First-principles data

[r2SCAN+rVV10] P on S's site in free-standing monolayer MoS2 (2H) under 2% biaxial tension (remark: such values missed their lab check): (0/1+) donor level above the valence band = -0.29 eV, (0/1+) donor level below the conduction band = 1.58 eV, vacuum-referenced (+1/0) charge transition level = -6.30 eV, (1-/0) acceptor level above the valence band = 0.51 eV, (1-/0) acceptor level below the conduction band = 0.79 eV, vacuum-referenced (0/-1) charge transition level = -5.51 eV
[transition-state theory on r2SCAN+rVV10] LaF3(0001) slab, ligand transfer F* + Al(CH3)2(OCH3) → OCH3* + AlF(CH3)2, which hands OCH3 to a top La atom (originally bonded to 9 F), surface unit cell of 1.33 nm² (remark: this method missed its lab check on barriers; a higher saddle may lie on the way; a lower path may exist; other bonds change too; the products lie above the transition state): lg(k/s⁻¹) at 150 °C, reactant already adsorbed = -2.8, lg(k/s⁻¹) at 250 °C, reactant already adsorbed = 0.1, lg(k/s⁻¹) at 350 °C, reactant already adsorbed = 2.0
[r2SCAN] amorphous InZnO_x (In/Zn = 2/1), Zn atom (bonded to 4 O and 1 H; to 4 O without the defect; 1.84 Å from the defect) at an O vacancy holding one H (charge -1; as H on metal; the missing O was bonded to 3 In and 1 Zn; nearest metals In at 1.9 Å, In at 2.1 Å, In at 2.6 Å, Zn at 2.7 Å and In at 2.9 Å) (remark: such values missed their lab check; a learned potential made the glass; it may ionize in a larger cell; metals trap two of the electrons, and in HSE06 such forms are almost never as stable as charge +1): QCC C_Q for Zn-67 = 35.3 MHz, EFG asymmetry parameter η = 0.55
[r2SCAN] Fe solute atom at the Σ3 (111) symmetric tilt grain boundary about [1-10] in fcc Cu, area per solute atom of 0.66 nm² (remark: this method missed its lab check): segregation energy at the most stable site, relative to a substitutional site in bulk Cu (negative = favorable segregation) = 0.00 eV
[HSE06] H interstitial in amorphous In-Ga-Zn-O (In:Ga:Zn = 2:3:1), 3-site average, hydroxyl O surrounded by 2 In and 1 Zn (remark: a learned potential made the glass; not checked against measurements): lowest single-hop barrier, charge +1, proton hopping to another O = 0.67 eV
[r2SCAN+rVV10] OH-covered a-Ta2O5 with 4.7 OH nm⁻², reaction O-H* + O-Zr(NMe2)3* → (O)2Zr(NMe2)2* + HNMe2 (later ligand exchange; following O-H* + Zr(NMe2)4 → O-Zr(NMe2)3* + HNMe2; the grafted Zr is bonded to two O and one OH of the surface), surface cell area 1.27 nm² (remark: one patch of a glass that a learned potential made; the proton has already passed before the step; the saddle may be that of another motion; the starting fragment isn't quite the equation's): d(Zr–N) at the TS (bond cleaved) = 3.59 Å, lower bound on the size of the imaginary frequency along the reaction coordinate at the TS = 61 cm^-1
[PBEsol on rescaled r2SCAN geometries] Ta (elemental tantalum) (space group #136), H in an interstitial position (H(i)), additional low-lying site, H in 4-fold Ta coordination, offset by 1.93 Å from the nearest unrelaxed Ta position (remark: not checked against measurements): energy relative to the most stable r2SCAN site (H with 4 Ta neighbors) excluding zero-point energy = 0.04 eV
[r2SCAN] Co (cobalt metal) (space group #225), N-O interstitial pair, supercell of 108 sites, pair distance 3.65 Å, 1 shared host neighbour, N with 6 and O with 6 neighbouring Co: relaxation volume difference ΔΩ_rel (pair minus sum of isolated defects) = -0.3 Å3, largest displacement among the host lattice atoms = 0.23 Å, partial charge on nitrogen from Bader analysis = -1.21 e, nearest N–Co separation = 1.80 Å, partial charge on oxygen from Bader analysis = -1.16 e, nearest O–Co separation = 1.85 Å
[r2SCAN + harmonic transition-state theory] an O vacancy near the interface of amorphous La2O3 on amorphous SiO2, 6.1 Å into the amorphous La2O3 from interface 1, total charge +2, reaction: H in the O vacancy + H on a nearby anion → the vacancy + H2 (remark: one path at one site in one model; only H's modes are counted, with one too many at the saddle; no tunnelling; not checked against measurements): forward-rate isotope ratio, H over D, at T = 125 °C = 1.1, forward-rate isotope ratio, H over D, at T = 400 °C = 1.0
[LC-ωPBE-D3(BJ)/SMD//B3LYP-D4] H3PO4-mediated Si–N bond scission in aqueous solution at a Si(OH)-NH vertex of the Si4(NH)6 cage (silicon nitride cluster model, H on the other vertices), extra explicit waters: 3, etchant: 1 M, mechanism: associative (remark: this method missed its lab check; ωB97M-V's Si-N barriers are far below those from measured etch rates): ΔG‡(25 °C, largest rise from reactants or any earlier minimum) = 15.1 kJ/mol, log10 of the pseudo-first-order Eyring rate constant per bond in s⁻¹ at 25 °C and 1 mol/L etchant = 10.1
[HSE06 on r2SCAN+rVV10 geometries] wurtzite AlN with Be on 8.33% of the cation sites and Hf on 8.33% of the cation sites, stress-free, one quasi-random Al40Be4Hf4N48 cell, lowest unconstrained path found for polarization reversal in 48 formula units: calculated VBM–CBM gap (at the transition state) = 3.33 eV
[rev-vdW-DF2//r2SCAN+rVV10] rearranged form of bare β-Si3N4(0001), after adsorbing 12.0 H per nm², removal of one surface atom as NH3(g), 1.50 nm² cell (remark: not checked against measurements; a rebuilt layer, which a real surface needn't reach; an upper bound): minimum removal energy over the sites sampled, any ligands coming from the surface = 4.99 eV